Simulation summary

Calculations on orthorhombic Ba₂LaVO₆ (space group Cmc2₁, #36) with DFT-r2SCAN yield a formation energy per atom of -3.21 eV/atom.

With r2SCAN+rVV10, we obtain for tetragonal thallium chloride (space group I4₁/amd, #141) a formation energy per atom of -1.19 eV/atom. In the lab, TlCl (Pm-3m) shows a formation enthalpy of -204.1 kJ/mol (298 K).

With DFT-r2SCAN, we obtain for W2InC (space group P63/mmc) a formation energy per atom of 0.24 eV/atom.

Calculations on tetragonal Tl₂Cu₂TiS₄ (space group P4₂/mcm, #132) with DFT-r2SCAN yield a formation energy per atom of -0.83 eV/atom.

With DFT-r2SCAN, we obtain for orthorhombic BaMg₂(BO₃)₂ (space group Fddd, #70) a formation energy per atom of -2.87 eV/atom.

With DFT-PBE, we obtain for NaBa2IO6 (space group P21) a formation energy per atom of -1.67 eV/atom.

Calculations on KH4F5 (space group C2221) with r2SCAN+rVV10 yield a formation energy per atom of -2.00 eV/atom.

With DFT-HSE06, we obtain for rhombohedral lithium bifluoride (space group R3̄m, #166) a formation energy per atom of -2.41 eV/atom. As measured, it has a formation enthalpy of -945.3 kJ/mol, or -2.449 eV/atom (298 K).